Simulation summary

formula, case, theory, remark, Si-29 contact hyperfine constant [MHz], A_dip(²⁹Si) (A∥ = A_iso + 2A_dip) [MHz]
zinc-blende silicon carbide, "gallium-on-silicon substitution (Ga_Si), 3C polytype, charge 0, spin 1/2, about C3v symmetry, nucleus: Si with 4 C at 1.86 to 1.90 Å, 1.86 Å from the atom with the most spin, mean of 3 alike", r2SCAN on HSE06 geometries, the isotropic part lacks core polarization, 16.7, -0.67